Simulation summary

With r2SCAN-D4//ωB97X-D3(BJ), we obtain for the prereaction complex for MoOCl4(g) + Si(CH3)(OSiH3)3(g) → MoO(CH3)Cl3(g) + SiCl(OSiH3)3(g) (singlet; second reactant: a molecular model of a methyl; surface modeled: a low-k organosilicate) (remark: not checked against measurements) an enthalpy at 298 K relative to the separated reactants of -28.8 kJ/mol.